Simulation summary

CaMnCuC (P4/nmm) / r2SCAN meta-GGA / real part of the dielectric constant at a wavelength of 633 nm -3.0 / absorptive part ε_2 of the complex permittivity for 633 nm light 14
Ta3V3Ir2 (R32) / r2SCAN meta-GGA / real part of the dielectric constant at a wavelength of 633 nm -3.7 / absorptive part ε_2 of the complex permittivity for 633 nm light 43
WNiIr2 (I4/mmm) / r2SCAN meta-GGA / real part of the dielectric constant at a wavelength of 633 nm 9.2 / absorptive part ε_2 of the complex permittivity for 633 nm light 28
Ni4Rh (I4/m) / r2SCAN meta-GGA / real part of the dielectric constant at a wavelength of 633 nm -16 / absorptive part ε_2 of the complex permittivity for 633 nm light 27